First-principles data

Crystal  Symmetry  Method  Remark  Result
PtGe(011) grown on BeO(10-10)  -  r2SCAN+rVV10  this method failed a lab check: work of separation  work of interfacial separation 0.547 J/m²
ZrSiO4(100) grown on KLuS2(0001)  -  r2SCAN+rVV10  -  work of interfacial separation 0.239 J/m²; shortest nearest-neighbour distance across the interface 2.79 angstrom; interfacial dipole 1.36 eV
Bi2Se3/Sb2Te3 van der Waals heterostructure  -  r2SCAN+rVV10  unreliable, as it has next to no gap  interlayer adhesion energy 15.1 meV/Å^2; interfacial distance 3.42 angstrom; interfacial dipole 0.355 eV
F-43m CuCl(110) on Pnma NdGaO3(100)  -  r2SCAN+rVV10  -  work of interfacial separation 1.12 J/m²; shortest nearest-neighbour distance across the interface 1.84 angstrom; interfacial dipole 0.243 eV
TaIr3(110) contact to rhombohedral LaAlO3(10-14)  -  r2SCAN+rVV10 with HSE06 band edges  this method failed a lab check: a barrier's change between two metals on one substrate  Ec − EF at the interface 1.58 eV; EF − Ev at the interface 3.67 eV
ZrNb4Al2C3  R-3m  r2SCAN  -  net magnetic moment μ 0.00 μB per atom
Ni(001) on an In2O3(0001) (corundum type) substrate  -  r2SCAN+rVV10  -  film–substrate separation 1.78 angstrom
SrLa5Ga5SiO18  P3  r2SCAN  -  shear modulus 82 GPa; Young's modulus E 215 GPa
P-62m TaN(10-10) on Pna21 ZnSiN2(120), fit 2  -  r2SCAN+rVV10 with HSE06 band edges  this method failed a lab check: a barrier's change between two metals on one substrate  Ec − EF at the interface 1.45 eV; EF − Ev at the interface 3.43 eV
NbN(100) contact to single-layer WSe2  -  r2SCAN+rVV10 with HSE06 band edges  this method failed a lab check: a barrier's change between two contacts, against spectra  Ec − EF at the interface 0.327 eV; EF − Ev at the interface 1.42 eV
I4122 CdAs2(100) on F-43m GaAs(111)B  -  r2SCAN+rVV10  -  work of interfacial separation 1.13 J/m²; shortest nearest-neighbour distance across the interface 2.45 angstrom; interfacial dipole -0.134 eV
PdSi on a Ge(111) substrate  -  r2SCAN  -  interfacial energy per unit area (γ_int) 0.615 J/m²